Calculated properties

When a N-vacancy complex in Ge (at the measured lattice, charge -2, spin 1/2, about Cs symmetry, nucleus: Ge with 3 Ge at 2.48 to 2.53 Å, with the most spin, mean of 2 alike) is calculated with DD-PBE0 on HSE06 geometries (remark: probably depends on the cell's size; sensitive to the k-mesh; the isotropic part lacks core polarization), the isotropic ⁷³Ge hyperfine coupling a is -152 MHz and the axial ⁷³Ge hyperfine coupling b (A∥ = a + 2b) is -5.29 MHz.